First-principles data

formula; space group; system; functional; result
Zr5CoSb3; P63/mcm; -; DFT (r2SCAN); "shear modulus 72 GPa; Young's modulus 181 GPa"
Mg2ScZn; No. 139; -; Meep, on r2SCAN; "contrast of the mask's dense lines 93.6 %; mask's difference in best focus between two pitches 18.8 nm"
CdIn2P4Sn; No. 121; temperature: 300, bands: hse06, carriers: holes, doping: 19; phonons at Γ and the response to a field (r2SCAN+rVV10); "static permittivity, as AMSET was given it 12.9; polar phonon's effective energy 40 meV"
Li3Pd4Sn11; No. 38; -; DFT (r2SCAN); volume 21.0 Å³/atom